one adsorbed Zn atom on an Ag(100) substrate by RPBE (remark: the same calculation in r2SCAN+rVV10 missed its lab check on metal adatoms) -> adatom adsorption energy, E_ads = E(slab+atom) − E(slab) − E(atom) -0.556 eV
single manganese adatom on molybdenum (110) subjected to 3% in-plane biaxial compression by r²SCAN+rVV10 (remark: this method missed its lab check on metal adatoms) -> adatom adsorption energy, E_ads = E(slab+atom) − E(slab) − E(atom) -3.317 eV
single Au adatom on monolayer h-BN under 1.5% of biaxial tension by HSE06+D3(BJ)//r²SCAN+rVV10 (remark: the same calculation in r2SCAN+rVV10 missed its lab check on metal adatoms) -> adatom adsorption energy, E_ads = E(slab+atom) − E(slab) − E(atom) -0.337 eV
adsorbed Pd monomer on Si(100)-(2×1) with one Cl at each end of every surface dimer by HSE06+D3(BJ)//r²SCAN+rVV10 (remark: the same calculation in r2SCAN+rVV10 missed its lab check on metal adatoms; the adatom is metastable, as it's lower once it enters or rearranges the surface) -> adatom adsorption energy, E_ads = E(slab+atom) − E(slab) − E(atom) -3.506 eV
lone tungsten adatom on a pseudomorphic Rh monolayer film on Cu(111) by RPBE (remark: the same calculation in r2SCAN+rVV10 missed its lab check on metal adatoms; the added element's arrangement is assumed) -> adatom adsorption energy, E_ads = E(slab+atom) − E(slab) − E(atom) -5.638 eV
one adsorbed Zn atom on an Hf(0001) substrate by r²SCAN+rVV10 (remark: this method missed its lab check on metal adatoms; the slab's magnetism may be an artefact) -> adatom adsorption energy, E_ads = E(slab+atom) − E(slab) − E(atom) -2.028 eV
isolated Mo adatom on Ta(110) with 25% Mn in the top layer by PBEsol (remark: the same calculation in r2SCAN+rVV10 missed its lab check on metal adatoms; the clean slab's structure differs between functionals; the added element's arrangement is assumed) -> adatom adsorption energy, E_ads = E(slab+atom) − E(slab) − E(atom) -6.469 eV
Pd/β-Si3N4(0001) (single adatom, clean surface) by rev-vdW-DF2 (remark: the same calculation in r2SCAN+rVV10 missed its lab check on metal adatoms; the surface is metastable, as it has a lower form) -> adatom adsorption energy, E_ads = E(slab+atom) − E(slab) − E(atom) -4.049 eV
single Si adatom on 4H-SiC(0001), with one H on each top Si atom by PBEsol (remark: not checked against measurements; the adatom is metastable, as it's lower once it enters or rearranges the surface; it has partly or wholly broken a bond of the surface) -> adatom adsorption energy, E_ads = E(slab+atom) − E(slab) − E(atom) -2.103 eV
one adsorbed Co atom on an Fe(100) substrate by r²SCAN+rVV10 (remark: this method missed its lab check on metal adatoms) -> adatom adsorption energy, E_ads = E(slab+atom) − E(slab) − E(atom) -4.429 eV
a single Cr adatom on bare RuAl(110) by RPBE (remark: the same calculation in r2SCAN+rVV10 missed its lab check on metal adatoms) -> adatom adsorption energy, E_ads = E(slab+atom) − E(slab) − E(atom) -2.748 eV
isolated Mo adatom on Al(111) with 25% Ru in the top layer by PBEsol (remark: the same calculation in r2SCAN+rVV10 missed its lab check on metal adatoms; a lower site may have been missed; the adatom is metastable, as it's lower once it enters or rearranges the surface; the adatom is partly embedded, or the surface buckles under it; functionals disagree on its spin; the added element's arrangement is assumed) -> adatom adsorption energy, E_ads = E(slab+atom) − E(slab) − E(atom) -5.331 eV
a single O adatom on bare wurtzite ZnO(10-10) by HSE06+D3(BJ)//r²SCAN+rVV10 (remark: not checked against measurements) -> adatom adsorption energy, E_ads = E(slab+atom) − E(slab) − E(atom) -1.628 eV
one adsorbed B atom on an Rh(111) substrate by RPBE (remark: not checked against measurements) -> adatom adsorption energy, E_ads = E(slab+atom) − E(slab) − E(atom) -6.041 eV
one adsorbed P atom on an Zr(0001) substrate by RPBE (remark: not checked against measurements; the program warned about an electronic state; the slab's magnetism may be an artefact) -> adatom adsorption energy, E_ads = E(slab+atom) − E(slab) − E(atom) -5.242 eV
isolated Mo adatom on NH-terminated TiN(111) (1 ML NH on the sites of the next N layer) by rev-vdW-DF2 (remark: the same calculation in r2SCAN+rVV10 missed its lab check on metal adatoms; the adatom is metastable, as it's lower once it enters or rearranges the surface; it has partly or wholly broken a bond of the surface; an idealized termination) -> adatom adsorption energy, E_ads = E(slab+atom) − E(slab) − E(atom) -4.813 eV
single Bi atom adsorbed on monolayer MoTe2 by r²SCAN+rVV10 (remark: this method missed its lab check on metal adatoms) -> adatom adsorption energy, E_ads = E(slab+atom) − E(slab) − E(atom) -0.373 eV
a single Ti adatom on Nb(100) by PBEsol (remark: the same calculation in r2SCAN+rVV10 missed its lab check on metal adatoms; functionals disagree on its spin) -> adatom adsorption energy, E_ads = E(slab+atom) − E(slab) − E(atom) -5.637 eV
a single Au adatom on Ir(111) under 3% of biaxial tension by RPBE (remark: the same calculation in r2SCAN+rVV10 missed its lab check on metal adatoms) -> adatom adsorption energy, E_ads = E(slab+atom) − E(slab) − E(atom) -2.559 eV
one adsorbed C atom on an Zn(0001) substrate by r²SCAN+rVV10 (remark: not checked against measurements; the adatom is partly embedded, or the surface buckles under it) -> adatom adsorption energy, E_ads = E(slab+atom) − E(slab) − E(atom) -4.289 eV
one adsorbed Ni atom on an Pd(111) substrate by PBEsol (remark: the same calculation in r2SCAN+rVV10 missed its lab check on metal adatoms) -> adatom adsorption energy, E_ads = E(slab+atom) − E(slab) − E(atom) -4.039 eV
one adsorbed W atom on an Mg(0001) substrate by RPBE (remark: the same calculation in r2SCAN+rVV10 missed its lab check on metal adatoms; the adatom is metastable, as it's lower once it enters or rearranges the surface) -> adatom adsorption energy, E_ads = E(slab+atom) − E(slab) − E(atom) -2.169 eV
one adsorbed Cr atom on an Au(111) substrate by PBEsol (remark: the same calculation in r2SCAN+rVV10 missed its lab check on metal adatoms) -> adatom adsorption energy, E_ads = E(slab+atom) − E(slab) − E(atom) -2.689 eV
a single H adatom on monolayer WS2 by HSE06+D3(BJ)//r²SCAN+rVV10 (remark: not checked against measurements) -> adatom adsorption energy, E_ads = E(slab+atom) − E(slab) − E(atom) -0.407 eV